Calculated properties

HSE06 run on polar orthorhombic hafnium(IV) oxide (Pca21, #29), H_i–Ti_Hf center (remark: some electrons of Ti_Hf–H_i(-6) may be the host's own; Ti_Hf–H_i(-6) may not be converged) finished: binding energy of the complex (Ti_Hf[-2] + H_i[-1] + 3 e⁻ -> (Ti_Hf–H_i)[-6], positive means attraction) = 0.50 eV